- gas-phase dissociation SnMe3(iPr) → SnMe2(iPr) + CH3: r2SCAN-D4//ωB97X-D3(BJ) (remark: not checked against measurements) energy required to break the bond at T = 0 K 2.67 eV
- unimolecular gas-phase decomposition of Mo(CO)2(NH3) to Mo(CO)2 + NH3: r2SCAN-D4//ωB97X-D3(BJ) (remark: not checked against measurements; a ground state's spin is unsure) energy required to break the bond at T = 0 K 1.21 eV